{"formula": "Ba7Pd3Sr(11-1)", "sg": "Cm, #8", "case": "terminated by 2 Ba over Pd, 2 Ba and Sr", "xc": "r2SCAN+rVV10", "work function [eV]": 2.45}
{"formula": "zinc-blende boron arsenide", "case": "interstitial calcium (Ca_i) diffusion, charge state +2", "xc": "HSE", "remark": "this method missed its lab check", "migration barrier (in all three dimensions) [eV]": 2.40}